rhodium uranium oxide (Rh2UO6) (space group P4_2/mnm, No. 136), mobile holes (h⁺)
functional: r2SCAN+SOC
remark: The undoped crystal's own electrons and holes change the coefficient by 10 μV/K or more up to 10¹⁹ per cm³ at 600 K and up to 10²⁰ at 900 K, and the second set's often at heavier doping and lower temperature too. Those values hang on the gap, and on giving electrons and holes the same relaxation time. r2SCAN usually makes a gap too narrow. HSE06 gives these bands a gap of 1.95 eV
Seebeck coefficient at 900 K (doping 1e+18 per cm³): 337 μV/K
Seebeck coefficient at 900 K (doping 1e+19 per cm³): 337 μV/K
Seebeck coefficient at 900 K (doping 1e+20 per cm³): 331 μV/K
Seebeck coefficient at 900 K (doping 1e+21 per cm³): 219 μV/K

BaBiO2Cl (space group Cmcm, No. 63), at 600 K
functional: r2SCAN meta-GGA
median speed (heat carriers along the worst direction): 1.3 km/s
median lifetime (heat carriers along the worst direction): 10 ps